Within harmonic transition-state theory on rev-vdW-DF2, bond scission in SiFI₃* yielding SiFI₂* + I* on Si-terminated HfSi(210) (axes chosen so that b < c < a) (remark: this method missed its lab check on barriers; it probably has a faster way to split; no saddle, as the path falls straight to the products) is found to have a log10 kb (s⁻¹ per site, unit coverages) at 300 °C of 5.2 and a log10 γ at 300 °C, γ = reaction probability per gas-surface collision of 0.0.